| compound | symmetry | case | method | remark | result |
|---|---|---|---|---|---|
| bare Rh(111) | - | C atom (in C6H18N3Si; bonded to 3 H and N; C-N 1.45 Å) of reacted SiH(NMe2)3 (split into C6H18N3Si (on Rh) and H (on Rh)), coverage 1.01 per nm² | RPBE ΔSCF on r2SCAN+rVV10 geometries | its lab check passed, but had no case like this; other products may be lower; the hole is probably overscreened in this small cell | core-level C 1s binding energy (from the Fermi level, calibrated to one measured line) 285.44 eV |
| aminated (001) surface of monoclinic HfO$_2$ with bridging NH$_2$ and OH densities of 3.8 and 3.8 nm⁻², respectively | - | reaction NH2* + aniline → NHPh* + NH3, 1.06 nm² cell | HSE06-D3(BJ)//r2SCAN+rVV10 | not checked against measurements; the slab has a lower form | reaction energy (from the separated reactants to the adsorbed products) -0.30 eV; reaction energy (from the separated reactants to the separated products) 0.00 eV; desorption energy of the gaseous product 0.29 eV |
| sinoite (disilicon dinitride oxide) | - | F$_{\mathrm{O}}$–V$_{\mathrm{N}}$ complex, charge -1, spin 1/2, about C1 symmetry, nucleus: Si with 1 O at 1.66 Å, 2 N at 1.78 to 1.81 Å and 1 Si at 2.52 Å, 3.01 Å from the atom with the most spin | r2SCAN on HSE06 geometries | - | net spin on the atom (in its Voronoi cell) 0.131 electrons |
| hexagonal palladium silicide | No. 189 | - | RPBE | not checked against measurements; the crystal distorts easily, so it may depend on the cell | Schottky defect formation energy per formula unit (defects far apart) 2.96 eV; antisite pair formation energy (defects far apart) 3.21 eV; Pd Frenkel pair formation energy (defects far apart) 1.52 eV |